- Ta5V5N12 in P321: WC (remark: doubtful: it includes the strain energy of another functional's geometry) formation energy -1.46 eV per atom
- NaLaHf2O6 in Amm2: SCAN (remark: doubtful: it includes the strain energy of another functional's geometry) formation energy -3.61 eV per atom
- CoPdSn4 in P4/mmm: MACE-MPA-0 (machine-learned potential) formation energy -0.23 eV per atom
- La2TiAlS6 in P4/mmm: r2SCAN meta-GGA (remark: doubtful: it includes the strain energy of another functional's geometry) formation energy -1.76 eV per atom
- CdZnAsCl in P3m1: SevenNet-0 (machine-learned potential) (remark: doubtful: it includes the strain energy of another functional's geometry) formation energy -0.35 eV per atom
- LaScAl2O6 in I-42m: MACE-MPA-0+D3(BJ) (machine-learned potential) formation energy -3.45 eV per atom
- moissanite-6H (silicon carbide), P63mc starting geometry: PET-OMAD-S (machine-learned potential) formation energy -0.27 eV per atom [observed: formation enthalpy = -65.2 kJ/mol, or -0.338 eV/atom (6H, 298 K)]
- WMoTe4 in P3m1: rev-vdW-DF2 formation energy -0.15 eV per atom